AlIn<sub>2</sub>ScN<sub>4</sub> in P4mm
functional: PBE
lattice constant a: 3.217 Å
lattice constant c: 9.053 Å
density: 6.339 g/cm³
mean distance to the nearest neighbour: 2.130 Å

Co<sub>2</sub>MgNa<sub>3</sub>F<sub>9</sub> in P4/mmm
functional: PBE+U
lattice constant a: 3.980 Å
lattice constant c: 12.23 Å

AlBiO<sub>3</sub> in I4/mcm, under an applied pressure of 16 GPa
functional: PBEsol
lattice constant a: 5.167 Å
lattice constant c: 7.460 Å
density: 9.472 g/cm³
mean distance to the nearest neighbour: 1.966 Å
mean distance from the Bi site to its 8 nearest neighbours: 2.495 Å
lab value: AlBiO3 (perovskite, R3c) at ambient pressure: density 8.201 g/cm³ (from unit-cell volume)

NiAs-type molybdenum mononitride
functional: PBEsol
lattice constant a: 2.831 Å
lattice constant c: 5.646 Å
density: 9.319 g/cm³
mean distance to the nearest neighbour: 2.160 Å
shortest distance from N to its first shell of neighbours: 2.160 Å
longest distance from N to its first shell of neighbours: 2.160 Å
lab value: MoN (hexagonal): density 9.18 g/cm³ (theoretical (full) density)

Al<sub>2</sub>InSb<sub>3</sub> in P3m1
functional: PBE
lattice constant a: 4.499 Å
lattice constant c: 11.02 Å
density: 4.590 g/cm³
mean distance to the nearest neighbour: 2.720 Å
shortest distance from Al to its first shell of neighbours: 2.686 Å
longest distance from Al to its first shell of neighbours: 2.735 Å

Li<sub>6</sub>O<sub>2</sub>ClBr in P4/mmm, uniaxially strained by +2.4% along [001]
functional: PBE
lattice constant a: 3.911 Å
lattice constant c: 8.065 Å
density: 2.543 g/cm³
mean distance to the nearest neighbour: 2.130 Å
shortest distance from Li to its first shell of neighbours: 1.956 Å
longest distance from Li to its first shell of neighbours: 2.062 Å

InScN<sub>2</sub> in C2/m, under biaxial strain of +1.5% in the (001) plane
functional: LDA
lattice constant a: 14.20 Å
lattice constant b: 3.272 Å
lattice constant c: 6.299 Å
density: 6.585 g/cm³
mean distance to the nearest neighbour: 2.243 Å
shortest distance from N to its first shell of neighbours: 2.205 Å

In<sub>2</sub>AgNiPd in P3m1, under biaxial strain of -1.5% in the (0001) plane
functional: PBEsol
lattice constant a: 4.288 Å
lattice constant c: 5.464 Å
density: 9.594 g/cm³
mean distance to the nearest neighbour: 2.629 Å
shortest distance from Pd to its first shell of neighbours: 2.719 Å
longest distance from Pd to its first shell of neighbours: 2.881 Å